According to DFT-r2SCAN, the P42/mnm phase of SnO₂ in which hydrogen substitutes for 1.56% of the oxygen atoms (8.6×10²⁰ dopants per cm³) (periodic neutral impurities, r2SCAN lattice of the undoped host, spin-orbit coupling neglected) (remark: not checked against measurements; the Fermi level is uncertain) has an EF − EC of 0.927 eV. According to r²SCAN+rVV10, CF₃COOH adsorbed on Si(100)-(2×1) with one OH and one H per dimer, all OH on the same side of the row (adsorbed without dissociation, 0.85/nm²) (remark: at best metastable, as a reacted form is lower in r2SCAN+rVV10) has a slab deformation energy of 0.17 eV, a deformation energy of the adsorbate of 0.11 eV, an interaction energy between the deformed adsorbate and the deformed surface of -1.11 eV and a ΔEc,nl on adsorption (nonlocal dispersion term) of -0.24 eV. According to harmonic transition-state theory on optB88-vdW//rev-vdW-DF2, the decomposition of surface-bound (CH₃)₂NNH₂ to surface-bound CH₃N(CH₂)NH₂ and hydrogen adatom on Mo(110) (remark: the same calculation in rev-vdW-DF2 missed its lab check on barriers) has a log10(kf/s⁻¹) at 200 °C of 7.9, a log10(kf/s⁻¹) at 300 °C of 8.7, a log10(kf/s⁻¹) at 400 °C of 9.3, a log10 of the reverse rate coefficient in s⁻¹ per surface site at 300 °C, for unit coverages of the reacting species of 1.6 and a log10 of the reactive sticking probability at 300 °C of 0.0. At the r²SCAN+rVV10//rev-vdW-DF2 level, SiCl₃* dissociation to SiCl₂* + Cl* over Si-terminated TiSi(210) (lattice constants b < c < a) (remark: the same calculation in rev-vdW-DF2 missed its lab check) shows an energy barrier for the surface reaction from the adsorbed initial state of 0.17 eV. According to PBE0-D3(BJ)/SMD//B3LYP-D4 with 12 explicit outer waters, the reaction [TaO(OH)₃(H₂O)₂] + C₁₀H₁₆N₂O₈ ⇌ [Ta(C₁₀H₁₂N₂O₈)(OH)(H₂O)] + 4 H₂O in aqueous solution (ligand, in any protonation state: ethylenediaminetetraacetate) (remark: not checked against measurements, and ωB97M-V/SMD's mean absolute error on binding constants is 1.8 log units) has a log K at 25 °C of 14.6. At the scalar-relativistic PBE0 level, a free pair of neutral krypton and tantalum atoms (state: lowest found, energy reference: free atoms) (remark: not checked against measurements; lacks spin-orbit coupling, which matters here) shows a V(r = 1.8 Å) of 9.191 eV, a V(r = 2 Å) of 4.126 eV, a V(r = 2.2 Å) of 1.861 eV, a V(r = 2.4 Å) of 0.880 eV, a V(r = 2.6 Å) of 0.456 eV and a V(r = 2.8 Å) of 0.259 eV. According to RPBE//rev-vdW-DF2, breakdown of CH₂NH₂ already adsorbed on Al-terminated θ-CuAl₂(001) into co-products CH₂* and NH₂* (remark: not checked against measurements) has a reaction energy with each species adsorbed separately of -1.21 eV. At the r²SCAN+rVV10 level, the band of the O-H stretch of hydrogen-bonded OH bonded to two Al and Mo (the higher in wavenumber of 2 such; one mode per cell) at the reacting site after the step O-H* + MoOCl4 → O-MoOCl3* + HCl on hydroxyl-terminated α-Al₂O₃(0001) (15.3 μ-OH/nm²) (computational cell 1.4 nm² in area) (remark: the product may have lower forms) shows a bond length averaged over the stretching bonds of 0.973 Å, a Cartesian interatomic force constant along the bond of 43.1 eV/Å² and a H···O hydrogen-bond length of 1.94 Å. According to optB88-vdW//rev-vdW-DF2, the reaction Co(CH3NC(CH2)NCH3)(Me-amd)* → Co(Me-amd)* + CH3NC(CH2)NCH3* on Si-terminated CoSi2(111) (Me-amd: N,N'-dimethylacetamidinate) (remark: the same calculation in rev-vdW-DF2 missed its lab check; the barrier may be too low, as DFT didn't follow the whole path) has an energy barrier for the surface reaction from the adsorbed initial state of 1.05 eV. According to ωB97M-V/SMD//B3LYP-D4 with 12 explicit outer waters and a learned potential's vibrations, the aqueous process yielding the trigonal-bipyramidal anion [GaF₄(H₂O)]⁻ from the octahedral anion [GaF₄(H₂O)₂]⁻ (singlet reactant and product) (water in the balanced reaction taken as liquid) (remark: not checked against measurements; unsure by about 10 kJ/mol) has a standard Gibbs free energy change at 25 °C of 37.0 kJ/mol. At the DFT-r2SCAN level, ZnO (P63mc) with Hf on 2.08% of the Zn sites (8.8×10²⁰ cm⁻³) (periodic array of neutral dopants, at the undoped r2SCAN lattice, no spin-orbit coupling) (remark: the same calculation in HSE06 missed its lab check) shows a c-axis optical effective mass of the undoped host at the same electron density in the rigid-band approximation of 0.509 m_e and an optical effective mass perpendicular to the c axis (undoped host, rigid bands, same electron concentration) of 0.530 m_e. According to ωB97M-V//ωB97X-D3(BJ), gaseous SbF2⁻ (anion of: antimony difluoride) has a GS spin multiplicity of 1.